Simulation summary

At the r²SCAN+rVV10//rev-vdW-DF2 level, Cl atom transfer from adsorbed SiH2Cl2 to the Si-terminated NbSi2(10-12) surface, leaving SiH2Cl* (remark: not checked against measurements) shows a reaction energy for separately adsorbed reactants and products of -0.79 eV.

At the RPBE//r²SCAN+rVV10 level, the etch step Cl2(g) → 2 Cl (each on 2 Cu) (Cl2 breaking its Cl-Cl bond) on clean Cu(110) surface (1.08 nm^2 surface supercell) (remark: not checked against measurements) shows a reaction energy from the separated reactants to the product of -3.70 eV.

According to rev-vdW-DF2//r²SCAN+rVV10, the reaction Ru(EtCp)(NC4H4) → C11H12NRu* + H* (by C-H scission; Ru(EtCp)(NC4H4) = (ethylcyclopentadienyl)(pyrrolyl)ruthenium) at a full inhibitor layer of butanethiol (bound by BuSH → C4H9S* + ½ H2; 5.7 per nm²), less one molecule per cell, on clean Ru(0001) surface (simulation cell cross-section 1.57 nm²) (remark: not checked against measurements) has a reaction energy from the separated reactants to the adsorbed products of 0.00 eV.

At the RPBE//rev-vdW-DF2 level, H atom transfer from adsorbed CH2C(CH)CH2 to the Al-terminated RuAl(100) surface, leaving CH2C(C)CH2* (remark: not checked against measurements) shows a reaction energy for separately adsorbed reactants and products of 0.51 eV.

According to optB88-vdW//rev-vdW-DF2, the surface reaction MoO2Br2(ads) + SiH3(ads) → MoO2Br(ads) + SiH3Br(ads) on Mo(111) (remark: this method puts whole depositions too far uphill) has a reaction energy for separately adsorbed reactants and products of 1.40 eV.

According to RPBE//r²SCAN+rVV10, the etch step (*Ge)(*Si)SiF2 + H(g) → (*Si)SiHF2 + *Ge• (H• breaking the Si-Ge back bond, from the Si side; once the site has reacted with 1 F2) on Si0.5Ge0.5(100)-(2×1), with one F on each dimer atom (at a site where one Si atom starts bonded to F at 1.59, F at 1.59, Si at 2.34, Ge at 2.38 Å, 1.22 nm² cell) (remark: not checked against measurements; its electronic state is in doubt; one random arrangement of the alloy) has a reaction energy from the separated reactants to the product of -1.34 eV.

At the ωB97M-V//r²SCAN+rVV10 level, the reaction H* + H* → H2(g) (recombinative desorption) at neighbouring atoms of two dimers in one row (Si-H and Si-H) on H-covered Si0.75Ge0.25(001)-2×1, strained to the lattice of Si (−1.0%) (2.36 nm² cell) (remark: not checked against measurements; one random arrangement of the alloy) shows a ΔE_rxn (separated products) of 2.75 eV, a reaction energy ΔE before by-product desorption, products adsorbed of 2.70 eV and a desorption energy of the volatile product of 0.05 eV.

At the RPBE//rev-vdW-DF2 level, the dissociation of adsorbed Ta(CH3)Cl into adsorbed TaCl and CH3 on the Al-terminated Al3Ta(110) surface (remark: this method puts whole depositions too far uphill) shows a reaction energy for separately adsorbed reactants and products of 0.17 eV.

According to optB88-vdW//rev-vdW-DF2, H atom transfer from adsorbed CH2NH to the Si-terminated CoSi2(111) surface, leaving CH2N* (remark: not checked against measurements) has a reaction energy for separately adsorbed reactants and products of 0.15 eV.

According to rev-vdW-DF2, the reaction Ir(acac)(CO)* → Ir(acac)* + CO* on Ir(111) (acac: acetylacetonate) (remark: this method puts whole depositions too far uphill) has a reaction energy for separately adsorbed reactants and products of -0.04 eV.

At the RPBE//rev-vdW-DF2 level, the reaction Rh(EtCp)(cod)* → Rh(EtCp)* + cod* on Rh(111) (cod: 1,5-cyclooctadiene) (remark: this method puts whole depositions too far uphill) shows a reaction energy for separately adsorbed reactants and products of -0.60 eV.

At the r²SCAN+rVV10//rev-vdW-DF2 level, the surface reaction IrI* → Ir* + I* on the Al/Ir-terminated IrAl(110) surface (remark: this method puts whole depositions too far uphill) shows a reaction energy for separately adsorbed reactants and products of 0.14 eV.